| formula | symmetry | theory | remark | E − E(Pmm2 order, 54% unlike pairs) [meV per atom] |
|---|---|---|---|---|
| ordered Mg0.375Zn0.625Te | Pm | rSCAN | doubtful: it includes the strain energy of another functional's geometry | -2.877 |